Computed values

| Crystal | Case | Method | Remark | ΔE for removal of neutral Cl to infinity (all atoms frozen) [eV] |
|---|---|---|---|---|
| H-terminated Si(111) (initially one H per surface Si) with 0.9 H atoms per nm² replaced by Cl | recoil ejection of Cl from the surface, chlorine at the very top of the slab, attached through 1 Cl–Si bond, recoiling perpendicularly outward, 0 K, 1.15 nm² cell | HSE06 on r²SCAN geometries | the same calculation in r2SCAN missed its lab check on differences between elements' cohesive energies | 4.17 |